Calculated properties

Ca2 La2 Ru1 (P4/mmm) by r2SCAN meta-GGA → V/N 36 Å³ per atom
Ge2 Ir1 Ru1 Y1 (I-4m2) by r2SCAN meta-GGA → V/N 18 Å³ per atom
Cd1 Cu1 O4 Pt1 (Imma) by r²SCAN+U → V/N 12 Å³ per atom
Ga1 Rh4 Zn3 (P4/mmm) by r2SCAN meta-GGA → V/N 13 Å³ per atom
half-Heusler TiPdSb by r2SCAN meta-GGA → V/N 20 Å³ per atom
Ca1 H6 Mg1 Ru1 (F-43m) by r2SCAN meta-GGA → V/N 9 Å³ per atom
Mg3 Rh2 Y4 (P2/m) by r2SCAN meta-GGA → V/N 25 Å³ per atom
F9 Na2 Np1 Rb3 (P-3m1) by r²SCAN+U → V/N 18 Å³ per atom
Hf1 Mo14 Ti1 (Cmmm) by r2SCAN meta-GGA → V/N 16 Å³ per atom
Cu1 Ga3 Gd2 (P3m1) by r2SCAN meta-GGA → V/N 20 Å³ per atom
Ba1 Zn2 (Imma) by r2SCAN meta-GGA → V/N 26 Å³ per atom
As1 C1 Na3 O7 V1 (P21/m) by r²SCAN+U → V/N 12 Å³ per atom